First-principles data

bixbyite In2O3 [Ia-3, cubic], Pd atom occupying an In lattice site (Pd_In), on the 8a site with 6 O neighbours at a mean 2.18 Å
functional: HSE06
emission width at 300 K (hole capture at charge 0): 0.66 eV

AlCo [Pm-3m, cubic], in tension along [111], other stresses relaxed
functional: r2SCAN
remark: run without spin, though a magnetic state lies lower at the highest stress
shortest Co-Al distance (among the unstrained crystal's neighbours, at the highest stress): 2.42 Å
longest Co-Al distance (among the unstrained crystal's neighbours, at the highest stress): 3.05 Å
shortest Co-Co distance (among the unstrained crystal's neighbours, at the highest stress): 3 Å
longest Co-Co distance (among the unstrained crystal's neighbours, at the highest stress): 3.00 Å
shortest Al-Al distance (among the unstrained crystal's neighbours, at the highest stress): 3 Å
longest Al-Al distance (among the unstrained crystal's neighbours, at the highest stress): 3.00 Å

bare (110)-oriented molybdenum surface, surface Mo atom (bonded to 10 Mo, and to P and Cl of the adsorbate; 0.1 Å above the adsorbate-free surface's top heavy atom) beside reacted PCl3 (split into P (on Mo) and 3 × Cl (on Mo)), coverage 0.89 per nm²
functional: r2SCAN ΔSCF on r2SCAN+rVV10 geometries
remark: its lab check passed, but had no case like this; other products may be lower
core-level Mo 3d5/2 binding energy (from the Fermi level, calibrated to one measured line): 227.86 eV
core-level Mo 3d5/2 binding-energy shift (relative to the substrate's own line): -0.04 eV
initial-state part of the Mo 3d5/2 shift (relative to the substrate's own line): 0.07 eV
final-state (screening) part of the Mo 3d5/2 shift (relative to the substrate's own line): -0.11 eV

rutile-structured TiO2 with Ti-site Ge substitution (1 in 8 f.u.), (110) film clamped to the lattice of SnO2, space group P1
functional: LDA
remark: not checked against measurements; for one orientation of the dopants
theoretical band gap: 1.9 eV

zincite (ZnO), N atom occupying an O lattice site adjacent to the Zn vacancy (N_O–V_Zn), charge +1, spin 1, about C1 symmetry, nucleus: Zn with 3 O at 1.93 to 1.96 Å and 1 N at 2.19 Å, 2.19 Å from the atom with the most spin
functional: DD-PBE0 on HSE06 geometries
quadrupole coupling eQVzz/h of ⁶⁷Zn: 27.9 MHz
net spin on the atom (in its Voronoi cell): 0.052 electrons

non-crystalline InGaZnO4 formed by cooling at 3 kelvin per picosecond, O atom (neighbours Ga at 1.95 Å (which has 5 O), Zn at 2.00 Å (5 O), In at 2.15 Å (5 O), In at 2.37 Å (6 O)), defect-free, quenched sample 1, 1 eV broadening, energy scale calibrated to ZnO's measured peak
functional: r2SCAN with half a core hole
remark: not checked against measurements; a learned potential made the glass
peak cross-section of the O K-edge absorption (1st of 2 peaks): 1.06 Mb
peak cross-section of the O K-edge absorption (2nd of 2 peaks): 1.01 Mb

C6H5C2H5 adlayer on Ru(0001), 1.59 nm² cell, PhEt: ethylbenzene
functional: RPBE//rev-vdW-DF2
remark: not checked against measurements
mean adsorption energy per adsorbate (negative if bound) (0.6 per nm²): -0.54 eV
mean adsorption energy per adsorbate (negative if bound) (1.3 per nm²): -0.38 eV
mean adsorption energy per adsorbate (negative if bound) (1.9 per nm²): -0.16 eV
mean adsorption energy per adsorbate (negative if bound) (2.5 per nm²): 0.25 eV

otherwise H-terminated Si(001)-(2×1) with rebonded SB steps, reaction SiF4(g) → SiF3* + F* (dissociative adsorption) at two neighbouring rebonded atoms at a step's foot (bare Si and bare Si), 4.73 nm² cell
functional: r2SCAN+rVV10
remark: this method missed its lab check on barriers
activation barrier (from the adsorbed state): 0.04 eV
transition-state energy (relative to the separated reactants): 0.18 eV
reverse barrier: 2.28 eV
overall barrier (largest rise from any state to a later one): 0.18 eV

m-HfO2, Y atom occupying a Hf lattice site adjacent to the O vacancy (Y_Hf–V_O), charge 0, spin 1/2, on the O site with 3 Hf at a mean 2.08 Å, about C1 symmetry
functional: HSE06
net spin on all the Hf atoms: 0.52 electrons
net spin on all the O atoms: 0.32 electrons
net spin on all the Y atoms: 0.16 electrons

clean (100) surface of TiN, surface Ti atom (bonded to 5 N, and to N of the adsorbate; level with the adsorbate-free surface's top heavy atom; one of 2 alike) beside the adsorbed product of the step SiMe2(NMe2)2 → SiMe2(NMe2)* + NMe2*, coverage 0.86 per nm²
functional: RPBE ΔSCF on r2SCAN+rVV10 geometries
remark: its lab check passed, but had no case like this; the product may have lower forms
core-level Ti 2p3/2 binding-energy shift (relative to the substrate's own line): 0.21 eV

AlCl3 on amorphous SiO2 with 4.1 Si-CH3 groups/nm², coverage 0.69 per nm², intact
functional: rev-vdW-DF2//r2SCAN+rVV10
remark: not checked against measurements; one small patch, and a learned potential made the glass
adsorption energy (against half a free Al2Cl6 molecule): -0.55 eV

the gas-phase protolysis RuOF4 + HCl → RuOClF3 + HF
functional: transition-state theory with Eckart tunneling on CCSD(T)//ωB97X-D3(BJ)
remark: the same calculation in ωB97M-V missed its lab check on rates; part of the path wasn't followed, so the barrier may be higher; its basis overbinds saddles with such heavy atoms, so the barrier is probably too low
log10 of the rate constant in cm³ molecule⁻¹ s⁻¹ (100 °C, high-pressure limit): -18.4
log10 of the rate constant in cm³ molecule⁻¹ s⁻¹ (200 °C, high-pressure limit): -17.3
log10 of the rate constant in cm³ molecule⁻¹ s⁻¹ (300 °C, high-pressure limit): -16.5
log10 of the rate constant in cm³ molecule⁻¹ s⁻¹ (400 °C, high-pressure limit): -15.9

the gas-phase dissociation FeOCl → FeO + Cl
functional: ωB97M-V//ωB97X-D3(BJ)
remark: not checked against measurements; the double hybrid and the other functionals disagree; a ground state's spin is unsure
bond dissociation energy at 0 K: 3.95 eV

bare W(110), O atom (bonded to 3 W of the surface; one of 3 alike) of reacted O3 (split into 3 × O (on W)), coverage 0.88 per nm²
functional: RPBE ΔSCF on r2SCAN+rVV10 geometries
remark: not checked against measurements; other products may be lower
core-level O 1s binding-energy shift (relative to O bonded to O in gaseous O3, after adding the adsorbate-free surface's work function): -6.31 eV

LuSi [Cmcm, orthorhombic]
functional: r2SCAN + defect scattering theory
remark: not checked against measurements
residual resistivity per at.% of excess Lu (dilute limit, with Si vacancy as the compensating defect): 122 μΩ cm

WSi2 [I4/mmm], C11b structure, in tension along [101], other stresses relaxed
functional: r2SCAN
stiffness of the softest long-wavelength acoustic wave (at 7.5% tensile strain): 129.4 GPa
stiffness of the softest long-wavelength acoustic wave (at 10% tensile strain): 94.4 GPa

gaseous Ni(iPr-amd), name: (N,N'-diisopropylacetamidinato)nickel
functional: r2SCAN-D4//ωB97X-D3(BJ)
remark: not checked against measurements
vertical ionization energy: 6.13 eV
adiabatic ionization energy: 5.94 eV
vertical electron affinity: 0.49 eV

gaseous BCl(PH3), name: chloro(phosphine)boron
functional: ωB97X-D3(BJ)
remark: a ground state's spin is unsure; the neutral has a lower form
zero-point energy: 0.760 eV
lowest harmonic wavenumber: 57 cm-1
highest harmonic wavenumber: 2480 cm-1

gaseous ReO(OMe), name: methoxooxorhenium
functional: binary-encounter-Bethe (BEB) theory on Hartree-Fock orbitals with an ωB97M-V threshold
remark: not checked against measurements; Hartree-Fock's electronic state may differ from DFT's
total electron-impact ionization cross section at 70 eV: 10.2 Å²
total electron-impact ionization cross section at 100 eV: 10.2 Å²
total electron-impact ionization cross section at 200 eV: 8.50 Å²
total electron-impact ionization cross section at 500 eV: 5.19 Å²
total electron-impact ionization cross section at 1000 eV: 3.20 Å²

the gas-phase reaction MoO2Et2 → MoO2HEt + C2H4
functional: r2SCAN-D4//PBE0-D3(BJ)
remark: not checked against measurements
reaction enthalpy at 298 K: 131.8 kJ/mol

β-Si3N4(0001) with 6.0 OH and 6.0 NH per nm², adsorbed product of the step O-H* + SiMe3(NMe2) → O-SiMe3* + HNMe2, coverage 0.67 per nm²
functional: r2SCAN on r2SCAN+rVV10 geometries
remark: the surface is metastable, as it has a lower form; the product may have lower forms
shift of the vacuum level by the adsorbate (relative to the adsorbate-free surface): -0.45 eV

wurtzite GaN [P63mc], Ge on Ga's site next to a vacancy of Ga, charge +1, spin 3/2, about C1 symmetry, nucleus: Ga with 4 N at 1.93 to 1.94 Å, 1.93 Å from the atom with the most spin
functional: HSE06
remark: the ground state is unsure
quadrupole coupling eQVzz/h of ⁶⁹Ga: 9.93 MHz
field-gradient asymmetry η: 0.47
net spin on the atom (in its Voronoi cell): -0.004 electrons
net s spin on the atom (in its PAW sphere): -0.006 electrons
net p spin on the atom (in its PAW sphere): -0.011 electrons
net d spin on the atom (in its PAW sphere): 0.010 electrons

NiSi [Pnma], interstitial S, S takes a site of Ni and pushes that atom out, under 1 bar of S2, if no compound forms
functional: r2SCAN
remark: not checked against measurements
log10 of the solubility in S atoms per host atom (100 °C): -45.5
log10 of the solubility in S atoms per host atom (400 °C): -27.5
log10 of the solubility in S atoms per host atom (800 °C): -19.1

α-Ga2O3, Cr atom occupying a Ga lattice site (Cr_Ga)
functional: r2SCAN with HSE06 band edges
remark: a further charge may be stable; this method missed its lab check
highest stable charge: 3 e
lowest stable charge: 0.00 e

a 2-atom Ag cluster on bare Ge(100), with buckled dimers (p(2×2)), lowest form found, unreacted with the surface
functional: HSE06+D3(BJ)//r2SCAN+rVV10
remark: the same calculation in r2SCAN+rVV10 missed its lab check; may include a change of the surface itself
binding energy per atom against isolated adatoms (positive if bound): 0.29 eV
energy to detach one atom as an isolated adatom: 0.57 eV

C [Fd-3m], under a constant hydrostatic pressure of 8 GPa, in shear on (111) along [11-2], other stresses relaxed, stress and strain counted from the hydrostatic state
functional: RPBE
remark: not checked against measurements
ideal shear strength (first peak of the true stress): 92.9 GPa
engineering shear strain at the peak stress: 32.5 %

interstitial H atom in the vicinity of the a-Al2O3/a-InGaZn4O7 interface, 3.9 Å into the amorphous Al2O3 from interface 1, bonded to 1 O at charge +1, bonded to 2 Al at charge -1
functional: HSE06
remark: one site in one model; shallow levels aren't counted
stable charge across the gap of amorphous InGaZn4O7: 1 e

interstitial O in amorphous In-Ga-Zn oxide (In:Ga:Zn = 10:1:1), at a site where it rests at charge 0 as a peroxide ion, with O bonded to In at 2.09 Å, In at 2.24 Å, and O bonded to Zn at 2.06 Å, In at 2.14 Å
functional: HISS
remark: a learned potential made the glass; not checked against measurements, and a related check on crystals missed; a single hole may be bound too weakly; one site in one model; a lower form of another sort isn't counted
transition level below conduction band (0/-1): 0.59 eV
transition level below conduction band (-1/-2): 1.81 eV
transition level above valence band (0/-1): 2.46 eV
transition level above valence band (-1/-2): 1.25 eV

elementary step Al(CH2CHCH2)(C2H5)* → Al(C2H5)* + CH2CHCH2* on RhAl(110) with mixed Al/Rh termination
functional: RPBE//rev-vdW-DF2
remark: a bond is so stretched that an adsorbate may be little more than its pieces
activation barrier from the adsorbed reactant: 0.25 eV

gaseous TiCl(NH2)⁻, anion of: amidochlorotitanium
functional: ωB97M-V//ωB97X-D3(BJ)
ground-state spin multiplicity: 2

the gas-phase dissociative electron attachment e⁻ + Si(NCO)3 → Si(NCO)2⁻ + NCO
functional: r2SCAN-D4//ωB97X-D3(BJ)
remark: not checked against measurements
thermochemical threshold energy at 0 K: 2.08 eV

Ga2Mg5 [Ibam, orthorhombic], r2SCAN structure, axes c < a < b
functional: r2SCAN with spin–orbit coupling + Boltzmann transport with a constant mean free path
remark: not checked against measurements
transverse orbital magnetoresistance Δρ/ρ (averaged over three axes, with field times mean free path at 100 T nm): 3.9 %
transverse orbital magnetoresistance Δρ/ρ (averaged over three axes, with field times mean free path at 1000 T nm): 72 %
longitudinal orbital magnetoresistance Δρ/ρ (averaged over three axes, with field times mean free path at 100 T nm): 2.0 %
longitudinal orbital magnetoresistance Δρ/ρ (averaged over three axes, with field times mean free path at 1000 T nm): 26 %